When BeCa2P4Zn3 (P2_1/m) is calculated with r2SCAN meta-GGA, the magnetization M is 0.00 μB/atom. We ran r2SCAN meta-GGA on BC7Na (Pmm2) and found that its magnetization M is 0.00 μB/atom.